DFT results

Within PBE0-D3(BJ) on r2SCAN+rVV10 geometries, the reaction Ge-Se + HCl → Ge-Cl + H-Se of one molecule with one Ge-Se bond in a-GeSe (for cleavage of one 2.55 Å bond selected for a low transition-state energy, where the attacked Ge has 2 Se neighbors and the departing Se has 2 Ge neighbors, with an Ge–Se–Ge angle of 107°) (remark: a learned potential made the glass; the attacked bond doesn't fully break) is found to have a calculated zone-centre energy gap of the cell at the reaction's saddle point of 1.90 eV and a calculated Γ-point electronic gap of the cell in the reaction's final state of 1.86 eV.